Calculated properties

PBEsol predicts that the (100) face of CaMnFeP2 in I-4m2, no. 119 (slab thickness = 5.7 Å) (remark: doubtful) has a DOS near EF (about ±0.2 eV) of 1.294 states/eV per atom. r2SCAN gives FeCoTe2 in P-4m2, no. 115 a DOS near EF (about ±0.2 eV) of 0.636 states/eV per atom and an average Fermi velocity of 3.041 10⁵ m/s. PBEsol predicts that the (010) face of AuCuSn2 in Pnnm, no. 58 (slab thickness = 10.9 Å) (remark: doubtful) has a DOS near EF (about ±0.2 eV) of 0.426 states/eV per atom. PBEsol gives Mg5Pb in P-62m, no. 189 (remark: doubtful) a DOS near EF (about ±0.2 eV) of 0.451 states/eV per atom. vdW-DF-cx predicts that the (001) face of B1 scandium phosphide (slab thickness = 5.3 Å) (remark: doubtful) has a DOS near EF (about ±0.2 eV) of 0.073 states/eV per atom. LDA predicts that the (010) face of HfTiSi4 in Amm2, no. 38 (slab thickness = 5.4 Å) has a DOS near EF (about ±0.2 eV) of 0.796 states/eV per atom. PBEsol gives the (110) face of nickel oxide in Fm-3m, no. 225 (slab thickness = 4.4 Å) (remark: not the ground state) a DOS near EF (about ±0.2 eV) of 0.611 states/eV per atom. PBEsol gives the (100) surface of RuIr in C2/m (17.5 Å film) a DOS near EF (about ±0.2 eV) of 1.054 states/eV per atom. PBE predicts that the (010) surface of Ni2GeSi in Pmc21 (16.9 Å film) has a DOS near EF (about ±0.2 eV) of 0.426 states/eV per atom. LDA predicts that the (010) face of NbW3 in Cmmm, no. 65 (slab thickness = 9.0 Å) has a DOS near EF (about ±0.2 eV) of 0.787 states/eV per atom. PBE predicts that the (110) surface of rock-salt TiN in Fm-3m (7.5 Å film) has a DOS near EF (about ±0.2 eV) of 0.521 states/eV per atom. r2SCAN predicts that the (110) face of B2 PdCu in Pm-3m, no. 221 (slab thickness = 8.5 Å) (remark: doubtful) has a DOS near EF (about ±0.2 eV) of 0.629 states/eV per atom. PBEsol gives the (100) surface of WGeSi in Ibam (8.0 Å film) a DOS near EF (about ±0.2 eV) of 0.661 states/eV per atom. PBE+D3 predicts that a (10-10) surface slab of AuCuSb2 (approximately 11 Å thick, with Pb on the outermost Sb sites) has a DOS near EF (about ±0.2 eV) of 0.311 states/eV per atom. PBE predicts that a (001) film of RuCoSi2 (about 9 Å thick) has a DOS near EF (about ±0.2 eV) of 0.474 states/eV per atom. PBE gives the (010) surface of Na2CuO2 in Immm (9.1 Å film) (remark: doubtful) a DOS near EF (about ±0.2 eV) of 0.191 states/eV per atom, an electron spin polarization in an energy window around EF of 31.57 % and a maximum local spin moment of 0.498 μ_B. PBEsol gives the (110) face of CdSnS2 in P4/mmm, no. 123 (slab thickness = 11.1 Å) a DOS near EF (about ±0.2 eV) of 0.156 states/eV per atom. LDA predicts that the (001) face of cadmium in I4/mmm, no. 139 (slab thickness = 7.2 Å) has a DOS near EF (about ±0.2 eV) of 0.406 states/eV per atom. optB88-vdW gives the (110) face of NbNiSi in F-43m, no. 216 (slab thickness = 9.9 Å) a DOS near EF (about ±0.2 eV) of 0.451 states/eV per atom. LDA gives the (110) face of β1-NiZn (slab thickness = 11.3 Å) a DOS near EF (about ±0.2 eV) of 0.395 states/eV per atom. PBEsol gives the (10-10) face of LiTlGe in P6_3mc, no. 186 (slab thickness = 7.8 Å) a DOS near EF (about ±0.2 eV) of 0.328 states/eV per atom. LDA gives a (110) surface slab of LaAu (thickness: approx. 10 Å) a DOS near EF (about ±0.2 eV) of 0.923 states/eV per atom. PBEsol predicts that the (110) face of Fe3MnPtNi in P4mm, no. 99 (slab thickness = 3.6 Å) has a DOS near EF (about ±0.2 eV) of 1.154 states/eV per atom, an electron spin polarization in an energy window around EF of -61.08 % and a maximum local spin moment of 3.587 μ_B. r2SCAN predicts that the (100) surface of LaPd2Ge2 in I4/mmm (4.3 Å film) has a DOS near EF (about ±0.2 eV) of 0.684 states/eV per atom.